First-principles data

LAK on r2SCAN geometries predicts that a Zn atom (bonded to 5 O; to 4 O without the defect; 3.62 Å from the defect) at an O vacancy with one H 2.8 Å away (charge -1; as H on metal; the missing O was bonded to 1 Ga and 2 Zn; the metals nearest to the vacant site are Zn at 1.5 Å, Ga at 1.6 Å, Zn at 1.9 Å, Zn at 3.2 Å and Zn at 3.5 Å) in a-Ga-Zn-O (cation ratio Ga:Zn = 1:5) (remark: such values missed their lab check; a learned potential made the glass; metals trap two of the electrons, and in HSE06 such forms are almost never as stable as charge +1; the sign means little, as η is near 1) has a quadrupole coupling C_Q of ⁶⁷Zn of 19.5 MHz.